Calculated properties

Formula, Space group, Case, Theory, Remark, Calculated bandgap energy [eV]
rhombohedral MgSe5Sn4, R-3m, "(0001) biaxial strain, ε = -1%", DFT (r2SCAN), -, 0.00
SbAsP6, R3, -, TASK, -, 1.22
trigonal Al3Ga3P2Sb4, P3m1, uniaxially strained by -0.75% along [11-20], PBEsol+D3, -, 0.00
tetragonal tripotassium vanadate (K3VO4), I-42m, "(001) biaxial strain, ε = -2%", hybrid DFT (HSE06), -, 5.21
Ba3As6N8O6, P-3, -, DD-RSH-CAM+SOC, -, 5.85
rhombohedral Al5AsNP3, R3m, -, optB88-vdW, doubtful: the gap is so narrow that the bands may be crossed or inverted, 0.06
In6NP2As3, P3m1, "+2% biaxial strain in the (0001) plane, other dimensions held", LC-ωPBE, -, 3.86
Ni2AuIn2, P3m1, -, WC, -, 0.00